Computed values

orthorhombic Sn2GeSiO8 (space group Cmmm), -1% (010) biaxial strain / PBEsol / minimum optical phonon frequency ω_min at the Γ point (imaginary modes negative) 106.5 cm^-1 / direction-averaged optical dielectric constant 4.241 / mean long-wavelength refractive index 2.059
hexagonal CuCoV6 (space group P-6m2) / r2SCAN / calculated electronic band gap 0.00 eV
orthorhombic IrRuEu2Ge2 (space group Pmc21) / PBE+U / cell volume per atom 20.4 Å3/atom
tetragonal NbW2GeSi5 (space group I4mm) / PBE / formation energy -0.32 eV/atom
hexagonal ZnSnS2 (space group P-6m2) / rev-vdW-DF2 / density 3.769 g cm⁻³ / average nearest-neighbour interatomic distance 2.439 Å / lattice parameter a 3.835 Å / lattice parameter c 17.17 Å / average of the 3 shortest interatomic distances from the Zn site 2.240 Å
rhombohedral AlScO3 (space group R3c) / PBEsol / lattice parameter a 5.070 Å / lattice parameter c 13.14 Å / density 4.085 g cm⁻³ / average nearest-neighbour interatomic distance 1.913 Å; vs measured: AlScO3 (perovskite, Pnma): density = 4.28 g/cm³
cubic SnZrBa2O6 (space group Fm-3m), lattice fixed to that of Ba2TiSnO6 / PBEsol / low-frequency dielectric constant 21.9
α-Ti, uniaxially strained by +0.5% along [1-100] / r2SCAN (remark: without LO-TO splitting) / highest phonon wavenumber at q = 0 (without LO–TO splitting) 170 cm^-1
orthorhombic InCd9Mn4 (space group Cmcm) / PBE / net spin moment 0.01 μB per atom
orthorhombic Sn2BiKO6 (space group Amm2) / r2SCAN+rVV10 / conduction-band effective mass 0.31 m₀
triclinic In8GeSiO16 (space group P-1) / MACE-MPA-0+D3(BJ) (machine-learned potential) / minimum optical phonon frequency ω_min at the Γ point (imaginary modes negative) -158.1 cm^-1
tetragonal ZnSn4Se5 (space group I4/mmm) / LDA / cell volume per atom 24.4 Å3/atom